## Pd3AuSn2 in P-3m1, #164, uniaxial [1-100] strain of +2%
PET-OMat-S (machine-learned potential) results
strain energy: 1.168 meV atom⁻¹
uniaxial stress (tension positive): 1.018 GPa

## PZT 50/50 in I4/m, #87, (001) plane strained biaxially by -0.8%
PET-OMat-S (machine-learned potential) results
strain energy: 1.411 meV atom⁻¹
half-trace of the in-plane stress tensor (compression negative): -2.118 GPa

## WSeTe in P63mc, -0.75% biaxial strain in the (0001) plane
PET-OMat-S+D3(BJ) (machine-learned potential) results
strain energy: 1.499 meV atom⁻¹
half-trace of the in-plane stress tensor (compression negative): -1.460 GPa

## Mn2FeCo in Pmm2, #25, uniaxial [001] strain of -2%
MACE-MPA-0 (machine-learned potential) results
strain energy: 3.791 meV atom⁻¹
uniaxial stress (tension positive): -5.751 GPa

## SnSi3O8 in C2, #5, (001) plane strained biaxially by +1.5%
rigid-ion Morse (force field) results
strain energy: 0.658 meV atom⁻¹
half-trace of the in-plane stress tensor (compression negative): 0.458 GPa

## h-boron nitride, uniaxial [11-20] strain of -3%
GFN1-xTB (tight binding) results
strain energy: 21.04 meV atom⁻¹
uniaxial stress (tension positive): -24.74 GPa

## TaNb3P4 in C2, -1% uniaxial strain along [100]
LDA results
strain energy: 1.912 meV atom⁻¹
uniaxial stress (tension positive): -3.962 GPa

## Hf2CN in R-3m, #166, uniaxially strained by +1.5% along [0001], zero transverse strain
SevenNet-l3i5 (machine-learned potential) results
strain energy: 3.370 meV atom⁻¹
uniaxial stress (tension positive): 5.869 GPa

## Ti2WRu3 in Cmmm, #65, uniaxial [100] strain of -1%
PET-MAD-S 1.6 (machine-learned potential) results
strain energy: 0.924 meV atom⁻¹
uniaxial stress (tension positive): -1.985 GPa

## aluminum tantalate in Cmmm, #65, [100], [001] shear strain component = +3.6%
PET-OMAD-S (machine-learned potential) results
strain energy: 4.805 meV atom⁻¹
shearing stress (τ): 4.117 GPa

## Nb3CN2 in P-3m1, #164, (0001) plane strained biaxially by -1.2%
PET-MAD-S 1.6 (machine-learned potential) results
strain energy: 2.492 meV atom⁻¹
half-trace of the in-plane stress tensor (compression negative): -2.897 GPa

## NaBaZrBiO6 in F-43m, #216, (001) plane strained biaxially by +2.4%
PET-MAD-S 1.6+D3(BJ) (machine-learned potential) results
strain energy: 16.52 meV atom⁻¹
half-trace of the in-plane stress tensor (compression negative): 7.315 GPa

## Hg2STe in R3m, #160, uniaxial [11-20] strain of +1.5%
SevenNet-0 (machine-learned potential) results
strain energy: 0.437 meV atom⁻¹
uniaxial stress (tension positive): 0.287 GPa

## Pt2Ni2GeSi3 in Pm, #6, uniaxial [010] strain of +0.5%
PET-OMat-S (machine-learned potential) results
strain energy: 0.040 meV atom⁻¹
uniaxial stress (tension positive): 0.273 GPa

## Sn5Si7 in Cm, #8, +2% biaxial strain in (001), no Poisson relaxation
GFN1-xTB (tight binding) results
strain energy: 9.711 meV atom⁻¹
half-trace of the in-plane stress tensor (compression negative): 2.918 GPa

## GaAlO3 in Cm, #8, uniaxial [001] strain of -0.8%
PBEsol results
strain energy: 0.503 meV atom⁻¹
uniaxial stress (tension positive): -1.967 GPa

## CaC2-type yttrium dicarbide, +3% biaxial strain in (100), no Poisson relaxation
PBE results
remark: doubtful
strain energy: 23.96 meV atom⁻¹

## YHg in Pm-3m, #221, (001) plane strained biaxially by +2%
PET-OMat-S (machine-learned potential) results
strain energy: 5.379 meV atom⁻¹
half-trace of the in-plane stress tensor (compression negative): 1.658 GPa

## FeGa2Te4 in P-42m, #111, (001) plane strained biaxially by -1%
MACE-MPA-0 (machine-learned potential) results
strain energy: 0.943 meV atom⁻¹
half-trace of the in-plane stress tensor (compression negative): -0.486 GPa

## SnSi3 in P3m1, +0.8% uniaxial strain along [11-20]
MS2 results
remark: doubtful: it includes the strain energy of another functional's geometry
strain energy: -0.123 meV atom⁻¹

## La4BiSb3 in Pm-3m, #221, uniaxial [001] strain of -1.5%
PBE+D3(BJ) results
strain energy: 3.227 meV atom⁻¹
uniaxial stress (tension positive): -2.204 GPa

## Mn2Cu3 in C2/m, +3% biaxial strain in the (001) plane, other dimensions held
MACE-MPA-0 (machine-learned potential) results
strain energy: 16.54 meV atom⁻¹
half-trace of the in-plane stress tensor (compression negative): 6.346 GPa

## TiVO4 in Pmc21, #26, (001) plane strained biaxially by +1%
MACE-MPA-0 (machine-learned potential) results
strain energy: -0.633 meV atom⁻¹
half-trace of the in-plane stress tensor (compression negative): 1.309 GPa

## ferroelectric lithium niobate in R3c, #161, uniaxial [11-20] strain of +2.4%
SevenNet-0 (machine-learned potential) results
strain energy: 2.325 meV atom⁻¹
uniaxial stress (tension positive): 2.782 GPa